DFT results

Ba$_{2}$TeO$_{5}$ [C2/c, no. 15], (10-1) face; r²SCAN+rVV10; E$_{vac}$ − E$_{VBM}$ 3.9 eV